Calculated properties

formula, symmetry, case, theory, remark, result
Ni2TlS2 (nickel thallium sulfide), -, "(101)-cut slab, around 7 Å in thickness", DFT (LDA), -, density of states within about 0.2 eV of the Fermi level 0.958 states/eV per atom
ruthenium monophosphide, -, "(100)-cut slab, approximately 8 Å thick, with As on the outermost P sites", DFT-r2SCAN, -, density of states within about 0.2 eV of the Fermi level 0.716 states/eV per atom
Zn2C (zinc carbide), P4_2/mnm, "(001) slab, 6.6 Å thick film", optB86b-vdW, -, density of states within about 0.2 eV of the Fermi level 0.214 states/eV per atom
VMoCo2Si2 (vanadium molybdenum cobalt silicide), Pmn2_1, "(100) slab, 5.3 Å thick film", DFT (LDA), -, density of states within about 0.2 eV of the Fermi level 1.157 states/eV per atom
HfCoNiSi2 (hafnium cobalt nickel silicide), I-4m2, "(100) slab, 7.4 Å thick film", DFT-PBE, -, density of states within about 0.2 eV of the Fermi level 0.728 states/eV per atom
intermetallic TaAg, P4/nmm, -, DFT-r2SCAN, -, density of states within about 0.2 eV of the Fermi level 0.771 states/eV per atom; mean Fermi velocity 4.428 10⁵ m/s
CaCo2Ge2, I4/mmm, "(101) surface, 7.4 Å film", DFT-PBE, doubtful, density of states within about 0.2 eV of the Fermi level 0.570 states/eV per atom
intermetallic TiTaRu2(110) surface, P4/mmm, 8.7 Å thick film, DFT-r2SCAN, doubtful, density of states within about 0.2 eV of the Fermi level 0.659 states/eV per atom